crystal  space group  system  functional  remark  result
MoOCl₄(ads) → MoOCl₃(ads) + Cl(ads) on Mo(321) at a H precoverage of 10.8 nm⁻²  -  periodic surface cell of 1.11 square nanometres  RPBE//rev-vdW-DF2  it may split as it lands; the top lies below the separated reactants or products  activation barrier relative to the adsorbed reactant -0.07 eV
gaseous Mo(iPrCp)H2⁺  -  triplet, rearranged, cation of: dihydrido(isopropylcyclopentadienyl)molybdenum  ωB97X-D3(BJ)  -  energy of zero-point vibrations 5.028 eV
aluminum nitride (AlN)  -  H_N defect, q = -1, S = 1/2, H displaced into an interstitial-vacancy-like configuration  PBEsol  from a small supercell, whose images affect the defect strongly  on-site IFC of H (softest axis) 3.2 eV/Å²; on-site IFC of H (intermediate axis) 4.0 eV/Å²; on-site force constant of H along the stiffest direction 7.7 eV/Å²
gas-phase reaction La(NiPr2)3 → La(NiPr2)2 + NiPr2  -  -  PBE0-D3(BJ)  not checked against measurements  bond-breaking enthalpy at 298 K 339.4 kJ/mol; ΔrS(298 K, 1 bar) 198 J/(mol K)
Ti vacancy in a stack of monoclinic ZrO2(010) between TiN(001) electrodes with 5.5 more O per nm²  -  in the interfacial atomic layer of the electrode at interface 1, 5 N and 1 O nearest neighbours, areal density 9.2×10¹³ cm⁻²  r2SCAN  one site in one model  shortest O-N distance across the vacancy 2.88 Å
gaseous Ru(C2H4)(CO)2  -  name: dicarbonyl(ethylene)ruthenium  binary-encounter-Bethe (BEB) theory on Hartree-Fock orbitals with an ωB97M-V threshold  not checked against measurements; Hartree-Fock's electronic state may differ from DFT's  total cross section for ionization by electron impact at 70 eV 15.8 Å²; total cross section for ionization by electron impact at 100 eV 15.8 Å²; total cross section for ionization by electron impact at 200 eV 13.0 Å²; total cross section for ionization by electron impact at 500 eV 7.93 Å²; total cross section for ionization by electron impact at 1000 eV 4.88 Å²
ring species cyclo[CH₂CH₂CH₂CH₂CH] adsorbed on Si-terminated IrSi(011), axes ordered b < a < c  -  -  rev-vdW-DF2  -  minimum adsorbate–surface C–Si distance 1.92 Å; maximum C-C bond length within the adsorbate 1.56 Å
an adlayer of atomic N on Si-terminated tetragonal WSi2(112)  -  1.24 nm² cell  r2SCAN+rVV10//rev-vdW-DF2  not checked against measurements  average formation energy per adsorbed species at 0.8 per square nanometre, relative to N₂ in the gas phase -1.04 eV; average formation energy per adsorbed species at 2.4 per square nanometre, relative to N₂ in the gas phase -1.16 eV
pristine Ru(0001)  -  ordered monolayer of the alkyne C6H10 (R-C≡CH → RCC* + ½ H2, R = butyl), packing density 4.54 molecules/nm², 2 per supercell  BEEF-vdW on rev-vdW-DF2 geometries  this kind of calculation missed its lab check; such changes were mostly too negative  coating-induced work function change -1.23 eV
beryllium telluride (BeTe)  F4̄3m  1/2[11̄0](111) slip, slip between the widely spaced atomic planes (shuffle)  LDA on r2SCAN geometries  not checked against measurements  unstable stacking-fault energy, relaxed only along the normal 1170 mJ/m²
layered hexagonal (held flat) AlN with Gd on 33.3% of the cation sites  -  clamped to the wurtzite phase's (0001) plane at +2% biaxial strain, one quasi-random Al32Gd16N48 cell  r2SCAN+rVV10  -  volume per cation 24.73 Å^3; c/a 1.432; mean in-plane stress (tensile positive) -9.6 GPa
polar orthorhombic (Pca21) HfO2 with Ce on 6.25% of the cation sites  -  stress-free, one quasi-random Hf30Ce2O64 cell, uniform polarization reversal through the tetragonal structure  PBEsol  not checked against measurements  ΔE_sw (switching barrier) 65.7 meV per formula unit; energy difference between the reversed and initial states at fixed dopant positions 2.8 meV per formula unit; c-axis spontaneous polarization, half the polarization change on switching 51.8 μC/cm2
extra La atom in OSG (SiCOH) with a methyl group on every Si  -  in the 0 charge state, mean over the most stable site of each cell  r2SCAN  the glass is a bond-switching model  q_Bader(La) 2.09 e; total magnetic moment 1 Bohr magnetons
CH2CNH adsorbed on Si-terminated NiSi2(111)  -  -  detailed balance with unit sticking on optB88-vdW//rev-vdW-DF2  the same calculation in rev-vdW-DF2 missed its lab check on binding energies  common logarithm of the desorption rate coefficient k_des in s⁻¹ at 200 °C -1.7; common logarithm of the desorption rate coefficient k_des in s⁻¹ at 300 °C 1.8; common logarithm of the desorption rate coefficient k_des in s⁻¹ at 400 °C 4.3
polar orthorhombic (Pca21) HfO2 with Ba on 3.12% of the cation sites and compensating vacancies on 1.56% of the O sites  -  (001) film at +1% biaxial strain, one quasi-random Hf31BaO63 cell, lowest unconstrained path found for polarization reversal in 32 formula units  PBEsol  not checked against measurements; the path passes a structure below both polar states  ΔE_sw (switching barrier) 30.7 meV per formula unit
bare W(110)  -  reaction Mo(CO)6 → Mo(CO)5* + CO* at a full inhibitor layer of pyrrole (bound by pyrrole → C4H4N* + ½ H2; 4.7 per nm²), 1.48 nm² cell  optB88-vdW//r2SCAN+rVV10  not checked against measurements; the inhibitors move aside, over an unknown barrier  reaction energy from the separated reactants to the adsorbed products -0.64 eV
an isolated pair of neutral Ca and Tc atoms  -  lowest electronic state found  scalar-relativistic r2SCAN  -  energy of the second-lowest electron configuration found relative to the lowest at r = 0.35 Å 0.88 eV; energy of the second-lowest electron configuration found relative to the lowest at r = 0.4 Å 0.14 eV; energy of the second-lowest electron configuration found relative to the lowest at r = 1 Å 0.53 eV; energy of the second-lowest electron configuration found relative to the lowest at r = 1.1 Å 0.63 eV; energy of the second-lowest electron configuration found relative to the lowest at r = 1.2 Å 0.08 eV; energy of the second-lowest electron configuration found relative to the lowest at r = 1.3 Å 0.71 eV
gas-phase reaction SiF4 → SiF3 + F  -  -  r2SCAN-D4//PBE0-D3(BJ)  -  enthalpy of reaction at 298 K 664.1 kJ/mol
an isolated pair of neutral Be and N atoms  -  lowest electronic state found, spin-unrestricted  scalar-relativistic r2SCAN  -  ⟨S²⟩ at 1.2 Å 0.76; ⟨S²⟩ at 1.3 Å 1.08
α-quartz SiO₂  P3₂21  As_Si defect  G0W0 from r2SCAN + r2SCAN relaxation energies  a charge may not be stable; the host's gap may be too narrow; not converged with the cell's size; not checked against measurements  (+1/0) CTL above the VBM 5.56 eV; (0/-1) CTL above the VBM 5.43 eV
a rearranged form of amorphous InGaZnO4 with OH, after replacing 3.4 OH per nm² by F  -  1.16 nm² cell  rev-vdW-DF2//r2SCAN+rVV10  one patch of a glass that a learned potential made  shift of the vacuum level from the unmodified surface, relative to the potential deep in the slab 0.93 eV
an isolated pair of neutral Ca and Ti atoms  -  lowest electronic state found, relative to the separate atoms  scalar-relativistic LDA  not checked against measurements  V(r = 1.1 Å) 49.03 eV; V(r = 1.2 Å) 31.86 eV; V(r = 1.3 Å) 20.39 eV; V(r = 1.4 Å) 12.70 eV; V(r = 1.5 Å) 7.640 eV; V(r = 1.6 Å) 4.409 eV
aqueous-phase Si–H bond breaking induced by HF₂⁻ in the SiH(GeH₃)₂–H cluster representing SiGe  -  extra explicit waters: 3, etchant: 1 M, mechanism: associative  r2SCAN-D4/SMD//B3LYP-D4  this method missed its lab check  free energy of the pre-reaction complex with respect to the isolated reactants at 25 °C 30.0 kJ/mol; relative Gibbs energy of TS1 (Si-F formation, 25 °C, separated reactants taken as zero) 57.8 kJ/mol; ΔG(separated reactants → intermediate adduct) at 25 °C 54.8 kJ/mol; ΔG(TS2, Si–H cleavage + H transfer) vs. separated reactants at 25 °C 69.5 kJ/mol; G(product complex) − G(separated reactants) at 25 °C -40.8 kJ/mol
a free-standing (01-11) film of 2 cation layers cut from hexagonal (P-3m1) La2O3  -  indexed on a 3.9 × 3.9 × 6.1 Å cell, bare  r2SCAN+rVV10  the same calculation in HSE06 missed its lab check; the k-mesh can miss a band edge  IE from the bulk valence band edge (two-face mean) 5.22 eV
MoOCl₃ surface species on a Mo₃Si(110) slab with silicon termination  -  -  RPBE//rev-vdW-DF2  the same calculation in rev-vdW-DF2 missed its lab check  ΔE_ads (negative for stable adsorption) -1.20 eV; formation energy w.r.t. Mo(s) + HCl(g) + H₂O(g) + H₂(g) -1.84 eV
gas-phase oxidative addition Ru(cod)(CO)2 + H2 → RuH2(cod)(CO)2  -  cod: 1,5-cyclooctadiene  ωB97X-D3(BJ)  -  Hirshfeld charge at the Ru center of the product 0.24 e
gaseous NbI3  -  name: niobium triiodide  B2GP-PLYP-D3(BJ)//ωB97X-D3(BJ)  not checked against measurements; probably a little low, as the bonds to iodine come out too short  EA_vert 2.12 eV; VDE of the anion 2.51 eV
bare Cu(111) surface  -  reaction [C2H3O2]* + MoO2Cl2 → Cl* + [C2H3O2]MoO2Cl* at a full inhibitor layer of acetic acid (bound by AcOH → C2H3O2* + ½ H2; 6.7 per nm²), 1.48 nm² periodic slab model  r2SCAN+rVV10  not checked against measurements; from a constrained structure, not a true saddle; the top may be a constrained point on the way into the layer  apparent activation energy relative to the separated reactants -0.10 eV
intermediate 2 of the aqueous Si(NH₂)F₂-N(SiH₃)₂ + OH⁻ reaction (silicon nitride cluster model, Si–N cleavage)  -  3 further explicit waters, etchant at 1 mol/L, associative path; at this point: adduct  ωB97M-V/SMD//B3LYP-D4  -  Wiberg bond index of the Si–N bond to the leaving group 0.70; IAO charge on the central Si atom 1.89 e; IAO charge on the leaving N -1.34 e; Wiberg bond order (WBO) of the new silicon–oxygen bond 0.79
gas-phase ligand-exchange reaction SiH₂Cl₂ + Zn(C₂H₅)₂ → SiHCl₂CH₂CH₃ + ZnH(C₂H₅)  -  -  transition-state theory with Eckart tunneling on CCSD(T)//ωB97X-D3(BJ)  not checked against measurements; its basis overbinds saddles with such heavy atoms, so the barrier is probably too low  log10(k_∞/cm³ molecule⁻¹ s⁻¹) at 100 °C -29.7; log10(k_∞/cm³ molecule⁻¹ s⁻¹) at 200 °C -26.7; log10(k_∞/cm³ molecule⁻¹ s⁻¹) at 300 °C -24.8; log10(k_∞/cm³ molecule⁻¹ s⁻¹) at 400 °C -23.3
Ge + La system (two neutral atoms in free space)  -  lowest-energy state found, with respect to the isolated atoms  scalar-relativistic PBE0  not checked against measurements  V(r = 0.7 Å) 842.4 eV; V(r = 0.8 Å) 506.5 eV; V(r = 0.9 Å) 311.9 eV; V(r = 1 Å) 200.7 eV; V(r = 1.1 Å) 133.5 eV; V(r = 1.2 Å) 89.93 eV
In₂Se₃ monolayer (α-In₂Se₃ type)  -  ε_biaxial = +4%, optimised from a polar initial guess, 4-coordinated metal side down and 6-coordinated side up  r2SCAN  not checked against measurements  VB edge position relative to E_vac on the upper side -6.850 eV; E_CBM − E_vac (top side) -5.887 eV